{"formula": "Mn2BiP (manganese bismuth phosphide)", "sg": "P63/mmc", "xc": "r²SCAN", "epitaxial strain on GaAs(111) (best simple symmetry-preserving lattice match) [%]": 4.3}